Calculations on the reaction AlCl3* → AlCl2* + Cl* on Al-terminated θ-CuAl2(001) precovered with 1.1 iPr-amd per nm² (1.83 nm² cell, iPr-amd: N,N'-diisopropylacetamidinate) with harmonic transition-state theory on r²SCAN+rVV10//rev-vdW-DF2 (remark: the same calculation in rev-vdW-DF2 missed its lab check on clean surfaces' barriers; may be too fast, as any rise to the separated fragments isn't counted) yield a log₁₀ of the forward rate constant kf (s⁻¹) at 200 °C of 8.2, a log₁₀ of the forward rate constant kf (s⁻¹) at 300 °C of 9.0, a log₁₀ of the forward rate constant kf (s⁻¹) at 400 °C of 9.5 and a log10(reaction probability per collision from the gas) at 300 °C, site blocking by the layer ignored of 0.0.
With harmonic transition-state theory on optB88-vdW//rev-vdW-DF2, we obtain for the reaction Ni(iPr-dad)2* → Ni(CH3CH(CH3)NCHCHNC(CH3)CH3)(iPr-dad)* + H* on Ni/Si-terminated NiSi(111) precovered with 3.9 Cl per nm² (1.54 nm² cell, iPr-dad: 1,4-diisopropyl-1,4-diazabutadiene) (remark: the same calculation in rev-vdW-DF2 missed its lab check on clean surfaces' barriers; includes a transfer of charge that depends on the cell, and is probably overstated; the layer rearranges into a higher form than its reference, and a lower one may exist; the search may have missed a lower arrangement of the layer; may be too fast, as any rise to the separated fragments isn't counted) a log₁₀ of the forward rate constant kf (s⁻¹) at 200 °C of 6.6, a log₁₀ of the forward rate constant kf (s⁻¹) at 300 °C of 7.5 and a log₁₀ of the forward rate constant kf (s⁻¹) at 400 °C of 8.1.
Calculations on the reaction MoH2Cp2* + O* → MoH2(cyclo[CCHCHCHCH])(Cp)* + OH* on Mo(110) precovered with 11.4 O per nm² (supercell area of 1.75 nm²) with harmonic transition-state theory on RPBE//rev-vdW-DF2 (remark: an adsorbate's ring lies on the surface, and has nearly left its metal; the layer rearranges into a lower form than its reference; the layer has a lower arrangement that the search missed; the barrier may be far too high, as the path may not begin at the reactant's lowest pose; the layer rearranges into a higher form than its reference, and a lower one may exist; may be too fast, as any rise to the separated fragments isn't counted) yield a log10 of the forward rate constant in s⁻¹ at 200 °C, per site at unit coverages of -3.2, a log10 of the forward rate constant in s⁻¹ at 300 °C, per site at unit coverages of -0.2 and a log10 of the forward rate constant in s⁻¹ at 400 °C, per site at unit coverages of 1.9.
With harmonic transition-state theory on r²SCAN+rVV10//rev-vdW-DF2, we obtain for CO* dissociation to C* and O* on NiAl(100) terminated by Al (remark: the same calculation in rev-vdW-DF2 missed its lab check on barriers) a log₁₀ of the forward rate constant kf (s⁻¹) at 200 °C of 7.4, a log₁₀ of the forward rate constant kf (s⁻¹) at 300 °C of 8.4, a log₁₀ of the forward rate constant kf (s⁻¹) at 400 °C of 9.1, a common logarithm of the rate constant of the back reaction in s⁻¹ per site, at 300 °C and unit coverages of -7.5 and a log10 of the reaction probability per gas-surface collision at 300 °C of 0.0.
With harmonic transition-state theory on r²SCAN+rVV10//rev-vdW-DF2, we obtain for the elementary step CH2CHCH* + O* → CHCHCH* + OH* on Ir(100) (remark: the same calculation in rev-vdW-DF2 missed its lab check on barriers) a log10 of the forward rate constant in s⁻¹ at 200 °C, per site at unit coverages of 0.7, a log10 of the forward rate constant in s⁻¹ at 300 °C, per site at unit coverages of 2.9, a log10 of the forward rate constant in s⁻¹ at 400 °C, per site at unit coverages of 4.5 and a common logarithm of the rate constant of the back reaction in s⁻¹ per site, at 300 °C and unit coverages of -2.3.
With harmonic transition-state theory on r²SCAN+rVV10//rev-vdW-DF2, we obtain for the dissociation of adsorbed CH3C(O)2CHC(O)O into adsorbed CH3C(O)2CHCO and O on Rh(100) (remark: the same calculation in rev-vdW-DF2 missed its lab check on barriers) a log₁₀ of the forward rate constant kf (s⁻¹) at 200 °C of 1.0, a log₁₀ of the forward rate constant kf (s⁻¹) at 300 °C of 3.2, a log₁₀ of the forward rate constant kf (s⁻¹) at 400 °C of 4.8 and a common logarithm of the rate constant of the back reaction in s⁻¹ per site, at 300 °C and unit coverages of 0.5.
With harmonic transition-state theory on optB88-vdW//rev-vdW-DF2, we obtain for the reaction AlCpCl* → Al(Cp)* + Cl* on Al/Cu-terminated η2-CuAl(001) (axes b < c < a) (remark: the same calculation in rev-vdW-DF2 missed its lab check on barriers) a log₁₀ of the forward rate constant kf (s⁻¹) at 200 °C of 10.0, a log₁₀ of the forward rate constant kf (s⁻¹) at 300 °C of 10.4, a log₁₀ of the forward rate constant kf (s⁻¹) at 400 °C of 10.8 and a common logarithm of the rate constant of the back reaction in s⁻¹ per site, at 300 °C and unit coverages of 9.9.
With harmonic transition-state theory on rev-vdW-DF2, we obtain for adsorbed CH3OH → adsorbed CH2OH + adsorbed H on Ru(0001) bearing 1.9 adsorbed chd per nm² (1.59 nm² cell, chd: 1,3-cyclohexadiene) (remark: this method missed its lab check on clean surfaces' barriers) a log₁₀ of the forward rate constant kf (s⁻¹) at 200 °C of 4.7, a log₁₀ of the forward rate constant kf (s⁻¹) at 300 °C of 6.0, a log₁₀ of the forward rate constant kf (s⁻¹) at 400 °C of 6.9 and a common logarithm of the rate constant of the back reaction in s⁻¹ per site, at 300 °C and unit coverages of 4.7.
With harmonic transition-state theory on rev-vdW-DF2, we obtain for dissociation of adsorbed RuCl4 into RuCl3* and Cl* on Al-terminated RuAl(100) bearing 6.5 CH3 per nm² (supercell area of 1.07 nm²) (remark: this method missed its lab check on clean surfaces' barriers; the layer rearranges into a higher form than its reference, and a lower one may exist; may be too fast, as any rise to the separated fragments isn't counted) a log₁₀ of the forward rate constant kf (s⁻¹) at 200 °C of 9.7, a log₁₀ of the forward rate constant kf (s⁻¹) at 300 °C of 10.3, a log₁₀ of the forward rate constant kf (s⁻¹) at 400 °C of 10.7 and a log10(reaction probability per collision from the gas) at 300 °C, site blocking by the layer ignored of 0.0.
With harmonic transition-state theory on r²SCAN+rVV10//rev-vdW-DF2, we obtain for the elementary step *BH → *B + *H on Pt(111) (remark: the same calculation in rev-vdW-DF2 missed its lab check on barriers) a log₁₀ of the forward rate constant kf (s⁻¹) at 200 °C of 9.3, a log₁₀ of the forward rate constant kf (s⁻¹) at 300 °C of 9.9, a log₁₀ of the forward rate constant kf (s⁻¹) at 400 °C of 10.4 and a common logarithm of the rate constant of the back reaction in s⁻¹ per site, at 300 °C and unit coverages of 10.5.
With harmonic transition-state theory on RPBE//rev-vdW-DF2, we obtain for the surface reaction AlH(CH3)2(ads) → Al(CH3)2(ads) + H(ads) on Al/Ir-terminated IrAl(110) initially covered with PF3 at 2.9 per nm² (supercell area of 1.02 nm²) (remark: a bond is so stretched that an adsorbate may be little more than its pieces; no saddle, as the path falls straight to the products) a log₁₀ of the forward rate constant kf (s⁻¹) at 200 °C of 9.4, a log₁₀ of the forward rate constant kf (s⁻¹) at 300 °C of 9.9, a log₁₀ of the forward rate constant kf (s⁻¹) at 400 °C of 10.3 and a common logarithm of the rate constant of the back reaction in s⁻¹ per site, at 300 °C and unit coverages of 8.0.
With harmonic transition-state theory on optB88-vdW//rev-vdW-DF2, we obtain for the reaction CH2NH2* → CHNH2* + H* on Al-terminated Ni2Al3(10-11) (remark: the same calculation in rev-vdW-DF2 missed its lab check on barriers) a log₁₀ of the forward rate constant kf (s⁻¹) at 200 °C of -1.5, a log₁₀ of the forward rate constant kf (s⁻¹) at 300 °C of 1.3, a log₁₀ of the forward rate constant kf (s⁻¹) at 400 °C of 3.2 and a common logarithm of the rate constant of the back reaction in s⁻¹ per site, at 300 °C and unit coverages of 2.9.